First-principles data

Task: estimate the AM05 result for cubic Ge7C (P-43m) (remark: doubtful: it includes the strain energy of another functional's geometry).
Answer: formation energy 0.33 eV/atom

Q: What does PBEsol give for trigonal ZnHgSe2 (P3m1) (-1.2% uniaxial strain along [1-100])?
A: The lattice constant a is 4.112 Å, the lattice constant c is 20.64 Å, the density is 6.925 g/cm³, the mean distance to the nearest neighbour is 2.505 Å, the shortest distance from Zn to its first shell of neighbours is 2.428 Å and the longest distance from Zn to its first shell of neighbours is 2.502 Å.

Task: estimate the HSE06@PBE result for cubic caesium hexafluorosilicate (Fm-3m) (at 5 GPa).
Answer: calculated band gap 10.22 eV

Q: What does PBEsol give for phenacite-type trigermanium tetranitride (+1% biaxial strain in the (0001) plane)?
A: The static dielectric constant is 10.2.
Measurements on Ge3N4 (phase not stated) find a static permittivity of 6.5 (film).

Q: What does PET-OMat-S (machine-learned potential) give for AgAl7 (R-3m)?
A: The shear modulus (Hill average) is 27.08 GPa, the Young's modulus (Hill average) is 72.55 GPa, the elastic constant C11 is 110.1 GPa, the elastic constant C12 is 56.74 GPa, the elastic constant C13 is 57.92 GPa and the elastic constant C33 is 112.8 GPa.

Task: estimate the MACE-MPA-0 (machine-learned potential) result for cubic Sc3BSn (Pm-3m).
Answer: formation energy -0.59 eV/atom

Q: What does HSE06@PBE give for LiBeSb (P63mc)?
A: The calculated band gap is 1.30 eV.

Q: What does EAM (force field) give for tetragonal AlPtMo6 (P-4m2)?
A: The volume is 16.2 Å³/atom.